Computed values

rev-vdW-DF2 gives HCHO on Ru(0001) with 2.9 preadsorbed PF3 per nm² (surface cell area 1.02 nm²) a minimum bond length from adsorbed-species carbon to surface ruthenium of 2.14 angstrom, a minimum bond length from adsorbed-species oxygen to surface ruthenium of 2.14 angstrom, an adsorbate C–H bond length of 1.10 angstrom and an adsorbate C–O bond length of 1.41 angstrom.